Simulation summary

amorphous SiO$_{2}$ surface bearing 4.1 OH per square nanometer, etch step (*O)SiF3 + HF(g) + MeOH(g) → *OH + CH3OH(g) + SiF4(g) (HF breaking the last Si-O back bond, with MeOH as the proton's relay; once the site has reacted with 2 HF), initial coordination shell of the reacting Si: 3 F at 1.56, 1.57 and 1.57 Å plus 1 O at 1.60 Å, scissile bond 1.60 Å, supercell area 1.45 nm²; RPBE//r2SCAN+rVV10 (remark: r2SCAN+rVV10 missed its lab check on barriers; a better way to the gas may need less; a higher saddle may lie on the way; a lower path may exist; one patch of a glass that a learned potential made; one site of one small amorphous model; the saddle covers only a later part of the step; the surface is metastable, as it has a lower form); maximum energy increase from any state to any later state along the reaction path, counting desorption: 0.82 eV
β-Si$_{3}$N$_{4}$(0001) functionalized with 6.0 NH$_{2}$ and 6.0 NH per square nanometer, reaction Ta-N-H* + AlCl3 → Ta-N-AlCl2* + HCl (next cycle's ligand exchange; following N-H* + TaCl5 → N-TaCl4* + HCl and then N-TaCl4* + NH3 → N-TaCl3(NH2)* + HCl and then N-TaCl3(NH2)* + NH3 → N-TaCl2(NH2)2* + HCl and then N-TaCl2(NH2)2* + NH3 → N-TaCl(NH2)3* + HCl and then N-TaCl(NH2)3* + NH3 → N-Ta(NH2)4* + HCl; the grafted Ta is bonded to one NH of the surface), 1.50 nm² surface cell; HSE06-D3(BJ)//r2SCAN+rVV10 (remark: r2SCAN+rVV10 missed its lab check on barriers; a higher saddle may lie on the way; a lower path may exist; the path ends above the lowest product, and the step's own rise may be far lower); overall barrier height including desorption, max(E$_{j}$ − E$_{i}$) over all states i and later states j: 2.15 eV